Task: estimate the PET-OMAD-S (machine-learned potential) result for K₂HBr [P4/mmm] (remark: doubtful: the cell and its end members may not have kept one structure).
Answer: formation energy referenced to the Fm3̄m phases of KBr and KH 55.38 meV/atom